Calculated properties

Q: What does r2SCAN+rVV10 give for monoclinic Pd(BF4)2 [#12]?
A: The elastic constant C44 is 17.0 GPa, the elastic constant C55 is 24.1 GPa, the elastic constant C66 is 4.8 GPa, the elastic constant C15 is -17.5 GPa, the elastic constant C25 is -6.7 GPa and the elastic constant C35 is -0.2 GPa.

Task: estimate the DFT (r2SCAN) result for monoclinic CaY3Zr2N6 [#12].
Answer: elastic constant C46 -3.5 GPa

Task: estimate the r2SCAN+rVV10 result for rhombohedral Ca2RhB [#160].
Answer: elastic constant C11 105 GPa, elastic constant C12 57.1 GPa, elastic constant C13 16.9 GPa, elastic constant C33 85.9 GPa, elastic constant C44 7.0 GPa and elastic constant C14 2.7 GPa

Task: estimate the DFT (r2SCAN) result for cubic NbIrCuAl [#216].
Answer: elastic constant C11 225 GPa, elastic constant C12 207 GPa and elastic constant C44 90.7 GPa

Q: What does r2SCAN+rVV10 give for orthorhombic Ca5Ge2Te2 [#64]?
A: The elastic constant C44 is 34.0 GPa, the elastic constant C55 is 33.2 GPa and the elastic constant C66 is 25.5 GPa.

Task: estimate the DFT (r2SCAN) result for tetragonal HfZrPdAg [#99].
Answer: elastic constant C11 189 GPa, elastic constant C12 104 GPa, elastic constant C13 107 GPa, elastic constant C33 161 GPa, elastic constant C44 80.8 GPa and elastic constant C66 72.8 GPa

Task: estimate the DFT (r2SCAN) result for orthorhombic CaAuIn [#62].
Answer: elastic constant C44 42.7 GPa, elastic constant C55 16.4 GPa and elastic constant C66 21.4 GPa

Task: estimate the DFT (r2SCAN) result for rhombohedral ZnTiF6 [#148].
Answer: elastic constant C11 50.4 GPa, elastic constant C12 -19.3 GPa, elastic constant C13 19.1 GPa, elastic constant C33 85.8 GPa, elastic constant C44 42.0 GPa and elastic constant C14 -18.9 GPa

Q: What does r2SCAN+rVV10 give for trigonal Sr7CaN3 [#156]?
A: The elastic constant C11 is 62.7 GPa, the elastic constant C12 is 20.7 GPa, the elastic constant C13 is 5.4 GPa, the elastic constant C33 is 55.7 GPa, the elastic constant C44 is 3.2 GPa and the elastic constant C14 is 1.1 GPa.

Q: What does DFT (r2SCAN) give for orthorhombic ScPtSi2 [#63]?
A: The elastic constant C11 is 173 GPa, the elastic constant C12 is 88.3 GPa, the elastic constant C13 is 109 GPa, the elastic constant C22 is 281 GPa, the elastic constant C23 is 151 GPa and the elastic constant C33 is 191 GPa.

Q: What does DFT (r2SCAN) give for La3Au2In4 [C2/m]?
A: The elastic constant C46 is -2.8 GPa.

Q: What does r2SCAN+rVV10 give for triclinic C12H26Cl2N2O4Pd [#2]?
A: The elastic constant C24 is -1.6 GPa, the elastic constant C25 is 1.4 GPa, the elastic constant C26 is 0.6 GPa, the elastic constant C34 is -2.0 GPa, the elastic constant C35 is -3.8 GPa and the elastic constant C36 is -0.1 GPa.

Task: estimate the r2SCAN+rVV10 result for C4H10N3O5P [P-1].
Answer: elastic constant C24 7.5 GPa, elastic constant C25 -0.2 GPa, elastic constant C26 2.2 GPa, elastic constant C34 8.4 GPa, elastic constant C35 -0.9 GPa and elastic constant C36 0.2 GPa

Task: estimate the DFT (r2SCAN) result for orthorhombic Y3TaN4 [#65].
Answer: elastic constant C11 399 GPa, elastic constant C12 101 GPa, elastic constant C13 133 GPa, elastic constant C22 445 GPa, elastic constant C23 92.1 GPa and elastic constant C33 388 GPa

Q: What does r2SCAN+U give for monoclinic CaMnSi2O6 [#15]?
A: The elastic constant C44 is 68.4 GPa, the elastic constant C55 is 43.3 GPa, the elastic constant C66 is 61.6 GPa, the elastic constant C15 is 24.1 GPa, the elastic constant C25 is 12.9 GPa and the elastic constant C35 is 31.4 GPa.

Task: estimate the DFT (r2SCAN) result for tetragonal La2YCu2 [#127].
Answer: elastic constant C11 60.3 GPa, elastic constant C12 56.2 GPa, elastic constant C13 36.4 GPa, elastic constant C33 74.7 GPa, elastic constant C44 14.1 GPa and elastic constant C66 19.1 GPa